Simulation summary

Calculations on interstitial H in amorphous In-Ga-Zn oxide (In:Ga:Zn = 1:1:4) (charge +1, as a hydroxyl whose O is bonded to Zn at 1.98 Å, In at 2.06 Å, with the next O 1.71 Å from H) with DFT (r2SCAN) (remark: a learned potential made the glass; this method's wavenumbers just missed their lab check) yield an ω(O-H), harmonic stretch of 3267 cm⁻¹, an interatomic distance of the O–H bond of 0.985 Å and a Bader charge of H of 0.60 e.
With DFT (r2SCAN), we obtain for hydrogen interstitial (H_i) in amorphous In-Zn oxide with In:Zn = 2:1 (q = -1, hydroxyl site: O coordinated by In (2.14 Å), In (2.17 Å), next O 1.9 Å away from H) (remark: a learned potential made the glass; this method's wavenumbers just missed their lab check) an ω(O-H), harmonic stretch of 3509 cm⁻¹, an interatomic distance of the O–H bond of 0.976 Å and a Bader charge of H of 0.60 e.
Calculations on a-In-Ga-Zn-O (In:Ga:Zn = 1:2:1) containing an H_i defect (q = -1, O–H group with O–Zn = 1.98, 2.02 Å, O–In = 2.24 Å, H···O = 1.62 Å to the next O) with DFT (r2SCAN) (remark: a learned potential made the glass; this method's wavenumbers just missed their lab check) yield an ω(O-H), harmonic stretch of 3072 cm⁻¹, an interatomic distance of the O–H bond of 0.997 Å and a Bader charge of H of 0.62 e.
With DFT (r2SCAN), we obtain for interstitial H in amorphous InGaZnO4 (charge +1, as a hydroxyl whose O is bonded to Ga at 1.93 Å, Ga at 1.95 Å, with the next O 2.25 Å from H) (remark: a learned potential made the glass; this method's wavenumbers just missed their lab check) an ω(O-H), harmonic stretch of 3531 cm⁻¹, an interatomic distance of the O–H bond of 0.978 Å and a Bader charge of H of 0.62 e.
With DFT (r2SCAN), we obtain for interstitial H in amorphous Ga-Zn oxide (Ga:Zn = 2:1) (charge +1, as a hydroxyl whose O is bonded to Ga at 1.87 Å, Ga at 1.98 Å, with the next O 1.8 Å from H) (remark: a learned potential made the glass; this method's wavenumbers just missed their lab check) an ω(O-H), harmonic stretch of 3430 cm⁻¹, an interatomic distance of the O–H bond of 0.980 Å and a Bader charge of H of 0.63 e.
With DFT (r2SCAN), we obtain for hydrogen interstitial (H_i) in amorphous In-Ga oxide with In:Ga = 1:5 (q = +1, hydroxyl site: O coordinated by Ga (1.87 Å), Ga (1.99 Å), next O 2.34 Å away from H) (remark: a learned potential made the glass; this method's wavenumbers just missed their lab check) an ω(O-H), harmonic stretch of 3696 cm⁻¹, an interatomic distance of the O–H bond of 0.969 Å and a Bader charge of H of 0.62 e.
With DFT (r2SCAN), we obtain for a-In-Ga-Zn-O (In:Ga:Zn = 3:1:2) containing an H_i defect (q = +1, O–H group with O–In = 2.08, 2.13 Å, O–Zn = 2.15 Å, H···O = 1.62 Å to the next O) (remark: a learned potential made the glass; this method's wavenumbers just missed their lab check) an ω(O-H), harmonic stretch of 2920 cm⁻¹, an interatomic distance of the O–H bond of 1.005 Å and a Bader charge of H of 0.63 e.
With DFT (r2SCAN), we obtain for interstitial H in amorphous Ga-Zn oxide (Ga:Zn = 1:5) (charge -1, as a hydroxyl whose O is bonded to Zn at 2.00 Å, Zn at 2.10 Å, Zn at 2.20 Å, with the next O 1.7 Å from H) (remark: a learned potential made the glass; this method's wavenumbers just missed their lab check) an ω(O-H), harmonic stretch of 3200 cm⁻¹, an interatomic distance of the O–H bond of 0.990 Å and a Bader charge of H of 0.60 e.
With DFT (r2SCAN), we obtain for a-In-Ga-Zn-O (In:Ga:Zn = 1:1:2) containing an H_i defect (q = -1, hydroxyl site: O coordinated by Zn (2.00 Å), Zn (2.03 Å), Zn (2.11 Å), next O 1.67 Å away from H) (remark: a learned potential made the glass; this method's wavenumbers just missed their lab check) an ω(O-H), harmonic stretch of 3268 cm⁻¹, an interatomic distance of the O–H bond of 0.986 Å and a Bader charge of H of 0.61 e.
Calculations on a-In-Ga-Zn-O (In:Ga:Zn = 2:3:1) containing an H_i defect (charge: -1, species: hydroxyl, metal neighbors of O: Ga 2.03 Å, Zn 2.12 Å, In 2.20 Å, H to next O: 1.54 Å) with DFT (r2SCAN) (remark: a learned potential made the glass; this method's wavenumbers just missed their lab check) yield an ω(O-H), harmonic stretch of 2832 cm⁻¹, an interatomic distance of the O–H bond of 1.008 Å and a Bader charge of H of 0.62 e.